Calculations on a surface Ga atom (bonded to 3 As, and to S of the adsorbate; 0.4 Å below the adsorbate-free surface's top heavy atom) beside intact adsorbed H2S on bare GaAs(110) (coverage 0.74 per nm²) with r²SCAN on r²SCAN+rVV10 geometries yield a ground-state Bader charge of Ga of 0.74 e and a Bader charge on Ga in the core-hole state, including the charge of the hole of 0.68 e.